At the r2SCAN+rVV10 level, a (101) superlattice of rutile TiO2 and HfO2 (1 and 3 cation planes in turn, stress-free, space group Pc) (remark: not checked against measurements) shows an effective coordination number of Hf of 6, a maximum Hf displacement from the ideal position of 0.09 Å and a maximum O displacement from the ideal position of 0.13 Å.